Calculated properties

| Crystal | Space group | Case | Functional | Remark | Result |
|---|---|---|---|---|---|
| rutile GeO2 (P42/mnm) with Ti on 2.08% of the Ge sites (7.5×10²⁰ cm⁻³) | - | periodic array of neutral dopants, at the undoped r2SCAN lattice, no spin-orbit coupling | LAK on r2SCAN geometries | not checked against measurements | mean energy of the second-lowest Ti d level in the conduction band relative to the VBM 5.86 eV; lower edge of the second-lowest Ti d resonance in the conduction band relative to the valence band maximum 5.54 eV; maximum energy of the second-lowest Ti d level within the conduction band above the VBM 6.20 eV; filling of the second-lowest Ti d level in the conduction band 0.0 %; Ti weight of the second-lowest Ti d level in the CB 38 % |
| N_O defect near the interface between amorphous HfO<sub>2</sub> and the amorphous InGaZn<sub>4</sub>O<sub>7</sub> beneath it | - | 2.8 Å into the amorphous HfO2 from interface 2, at a site bonded to 3 Hf + 1 Zn, Fermi level at the VBM of amorphous InGaZn4O7, against N2 molecules and O2 molecules | DFT-r2SCAN | one site in one model; not converged with the cell's size; not checked against measurements | ΔH<sub>f</sub> (q = 0) 5.00 eV; ΔH<sub>f</sub> (q = -1) 5.97 eV |
| amorphous phase of In-Ga-Zn-O with 1:4:1 cation stoichiometry | - | O atom (bonded to 3 Ga at 1.81 to 1.97 Å), no defects, quench #8 | LAK on r2SCAN geometries | such values missed their lab check; a learned potential made the glass | ¹⁷O QCC (C_Q) 3.86 MHz |
| unbroken Si–N bond near the interface of nitrided SiO<sub>2</sub> on (001) silicon | - | 1.5 Å into the amorphous SiO2 from interface 1, total charge 0, reaction: Si-N + HCl → Si-Cl + H-N | DFT-r2SCAN | one path at one site in one model; may include a change elsewhere in the stack; not checked against measurements | initial-state energy relative to the isolated neutral site and gas-phase HCl 0.78 eV; apparent activation energy relative to the separated neutral site and gas-phase HCl 3.60 eV; final-state energy relative to the isolated neutral site and gas-phase HCl 1.30 eV |
| amorphous phase of In-Ga-Zn-O with 4:1:1 cation stoichiometry | - | In atom (bonded to 6 O; 2.68 Å from the defect) (the higher in coupling of 2 such) at interstitial H (charge +1; as a hydroxyl; nearest metals In at 2.6 Å, In at 2.7 Å, In at 2.7 Å, In at 3.0 Å and In at 3.1 Å) | LAK on r2SCAN geometries | such values missed their lab check, which had only other elements; a learned potential made the glass | ¹¹⁵In NMR quadrupolar coupling parameter C_Q 70 MHz |
| ZnO (zinc monoxide) | P6<sub>3</sub>mc | wurtzite, [2-1-10] tension under constant 2 GPa hydrostatic tensile stress, other stress components relaxed, stress and strain relative to the hydrostatic state | HSE06 on r2SCAN geometries | on a coarse k-mesh that may miss the band edges | bandgap at the r2SCAN peak stress 2.29 eV |
| the aqueous conversion of [TiCl3(OH)2(H2O)]²⁻ (distorted octahedral, doublet) to [TiCl3(OH)2]²⁻ (trigonal bipyramidal, doublet) | - | balanced by liquid water | ωB97M-V/SMD//B3LYP-D4 with no outer waters | not checked against measurements | standard Gibbs energy difference (products − reactants) at 25 °C -9.8 kJ mol⁻¹ |
| AlN | P63mc | recoiling Al atom, wurtzite structure, bonded to 4 N, 192-atom cell at 0 K, kicked about 3° off [000-1], 69° from pointing at a bonded neighbour, on a line that passes 0.2 Å from the N atom 3.1 Å ahead, one trajectory after a recoil of 106 eV | r2SCAN molecular dynamics | - | kinetic energy of the primary knock-on atom at 3.27 fs 102.23 eV; kinetic energy of the primary knock-on atom at 4.93 fs 97.56 eV; kinetic energy of the primary knock-on atom at 7.05 fs 77.28 eV; kinetic energy of the primary knock-on atom at 10.8 fs 8.65 eV; kinetic energy of the primary knock-on atom at 16.19 fs 3.86 eV; kinetic energy of the primary knock-on atom at 23.91 fs 2.65 eV |
| bare (0001)-oriented slab of hexagonal La<sub>2</sub>O<sub>3</sub> | - | surface O atom (bonded to O and 3 La; 1.4 Å below the adsorbate-free surface's top heavy atom) beside reacted F2 (split into 2 × F (on La)), adsorption density 0.83 nm⁻² | PBEsol ΔSCF on r2SCAN+rVV10 geometries | its lab check passed, but had no case like this; the substrate's O line converged slowly; other products may be lower; a little less sure, as it converged slowly | O 1s binding energy shift relative to the substrate peak 2.97 eV |
| hexagonal germanium(IV) oxide | - | substitutional Al on the Ge site adjacent to substitutional Y on the Ge site, charge -1, spin 1/2, about C1 symmetry, nucleus: Ge with 4 O at 1.72 to 1.75 Å, 3.09 Å from the atom with the most spin | DD-PBE0 on HSE06 geometries | the isotropic part lacks core polarization | isotropic hyperfine coupling A<sub>iso</sub> of the ⁷³Ge nucleus 0.53 MHz; ⁷³Ge anisotropic hf coupling A<sub>aniso</sub> (A∥ = A<sub>iso</sub> + 2A_aniso) -0.07 MHz |
| bare W(110) | - | band of the antisymmetric W-C stretch of C bonded to O and three W (mixed with the skeletal bend at C bonded to O and three W; the lower in wavenumber of 2 such; one mode per cell) at the reacting site after the step Mo(CO)6 → Mo(CO)5* + CO*, 1.1 nm² cell | DFT-PBEsol | not checked against measurements; the product may have lower forms | per-cell infrared absorption intensity for light polarized normal to the surface 0.1 km/mol |
| TaN (tantalum(III) nitride) | P-62m | vacancy-assisted Mg migration, on the Ta sublattice, in a pair with one Ta vacancy | DFT-r2SCAN | - | Q<sub>Bader</sub>(Mg), lowest-energy state 1.73 e; magnetic moment of the magnesium atom in the minimum-energy configuration 0 μ_B; relaxation volume Ω<sub>rel</sub> of the lowest-energy state -4.2 Å³; d<sub>min</sub>(Mg-N) in the lowest-energy configuration 2.19 angstrom |
| 4H-SiC | P63mc | Si on C's site next to interstitial C, 4H polytype, charge +1, spin 1/2, on the quasi-cubic site of C, about Cs symmetry, nucleus: C with 1 C at 1.43 Å and 3 Si at 1.81 to 1.85 Å, 1.43 Å from the atom with the most spin | DFT-HSE06 | this charge is never the stable one | isotropic ¹³C hyperfine coupling constant -14.3 MHz; b(¹³C) (where A∥ = a + 2b) 7.08 MHz; atomic spin population (Voronoi partitioning) 0.061 electrons; N<sub>s</sub>↑ − N<sub>s</sub>↓ in the atom's PAW sphere -0.001 electrons; atomic p spin population ρ<sub>p</sub> (PAW sphere) 0.025 electrons |
| reaction Al(acac)Cl* → Al(acac)* + Cl* on Al-terminated NiAl(100) | - | acac: acetylacetonate | rev-vdW-DF2 | this method missed its lab check; an earlier saddle may be higher | intrinsic activation energy of the surface step, from the adsorbed reactant 0.58 eV |
| HfO<sub>2</sub>:(Sc,W) in the polar Pca2₁ phase, on 6.25% and 3.12% of cation sites respectively | - | no applied stress, Hf<sub>29</sub>Sc<sub>2</sub>WO<sub>64</sub> quasirandom supercell (one configuration), homogeneous reversal via polar-spacer layer interchange | DFT-r2SCAN | not checked against measurements; another path to the same state is lower | transition-state energy for polarization switching, relative to the initial polar state 54.7 meV per formula unit |
| pristine molybdenum (110) substrate | - | C atom (in C10H9Ni; bonded to 2 C, and to 3 Mo of the surface) of reacted NiCp2 (split into C10H9Ni (on Mo) and H (on Mo)), adsorption density 0.89 nm⁻² | PBEsol ΔSCF on r2SCAN+rVV10 geometries | its lab check passed, but had no case like this; other products may be lower | C 1s core-level binding energy relative to E<sub>F</sub> (calibrated against one experimental peak) 283.88 eV |
| reaction SiH3N(CH3)2* → SiH2N(CH3)2* + H* on Si-terminated C54-TiSi2(111) precovered with 3.9 (Cp) per nm² | - | cell cross-section 1.82 nm^2 | RPBE//rev-vdW-DF2 | it may split as it lands; the layer has a lower arrangement that the search missed; getting through the layer probably has a higher barrier; the reactant is unbound in this method, so this means little | intrinsic activation energy of the surface step, from the adsorbed reactant 1.61 eV |
| Ti at the Σ13 (510)[001] STGB in fcc Al | - | areal solute density 1/1.22 nm⁻² | RPBE | only its sign in r2SCAN was checked against measurements; may depend on the cell's size | Rice-Wang change in work of separation per solute atom, solute left in its as-cleaved position (negative if embrittling) 1.12 eV |
| dissociation of adsorbed CHOH into adsorbed HCO and H on the Si/Ti-terminated Ti<sub>5</sub>Si<sub>3</sub>(0001) surface | - | - | harmonic transition-state theory on rev-vdW-DF2 | this method missed its lab check on barriers; the program warned about an electronic state | decadic logarithm of the forward rate coefficient in s⁻¹ at 200 °C 9.0; decadic logarithm of the forward rate coefficient in s⁻¹ at 300 °C 9.8; decadic logarithm of the forward rate coefficient in s⁻¹ at 400 °C 10.3; log10 of the reverse reaction rate per site in s⁻¹ at unit coverages and 300 °C -11.3 |
| Al diffusion along the Σ7 (21-30)[0001] symmetric tilt grain boundary in hcp Ru | - | - | RPBE | the same calculation in r2SCAN missed its lab check | E<sub>m</sub>(Al_Ru–V_Ru) along [4-510] 2.39 eV; barrier to aluminum migration by an interstitial or interstitialcy mechanism along [0001] 0.99 eV |
| rearranged form of amorphous HfO2 with F, then modified (added HF: 1.7 per nm²) | - | recoil ejection of HfF5 from the surface, kick along the outward normal to the group HfF5 as a whole with ligands that it shared with its neighbours, which has 1 Hf-O and 4 F-Hf bonds to the surface and whose Hf lies 1.84 Å below the highest atom, 1.19 nm² cell at 0 K | DFT-r2SCAN | not checked against measurements; a learned potential made the glass | rigid separation energy of neutral HfF<sub>5</sub> from the surface (no atoms relaxed) 14.17 eV |
| monoclinic zirconium(IV) oxide | P2<sub>1</sub>/c | substitutional N on the O site adjacent to substitutional Si on the Zr site, charge 0, spin 1/2, on the O site with 4 Zr at a mean 2.21 Å, about C1 symmetry, nucleus: Zr with 6 O at 2.03 to 2.26 Å and 1 N at 2.46 Å, 2.46 Å from the atom with the most spin | r2SCAN on HSE06 geometries | this charge is never the stable one | ⁹¹Zr quadrupole coupling constant C<sub>Q</sub> 38.3 MHz; atomic spin population (Voronoi partitioning) 0.003 electrons |
| the transition state of the gas-phase ligand exchange WHCl5 + BH3 → WH2Cl4 + BH2Cl | - | singlet path, step 2 of 2 | ωB97X-V | - | d(W–Cl) for the bond broken by the reaction 3.36 angstrom; Mayer bond order of the reaction's scissile W–Cl bond 0.17; d(B–H) for the bond broken by the reaction 1.63 angstrom; Mayer bond order of the reaction's scissile B–H bond 0.18; distance between the W and H atoms that become bonded in the reaction 1.71 angstrom; Mayer bond order (MBO) of the W–H bond created during the reaction 0.71 |
| solid C6H17BClN (SMILES CC[N+]([BH2-]Cl)(CC)CC) | - | molecular crystal structure, sp. gr. P21, primitive cell containing 2 f.u. | PBE0-D4//rev-vdW-DF2 | the same calculation in rev-vdW-DF2 missed its lab check on differences between like compounds; melting and decomposition are ignored | log10 of the vapor pressure in Pa at 25 °C 1.4; log10 of the vapor pressure in Pa at 50 °C 2.5; log10 of the vapor pressure in Pa at 100 °C 4.3; log10 of the vapor pressure in Pa at 150 °C 5.6; equilibrium sublimation temperature at p = 1 Torr 314 K |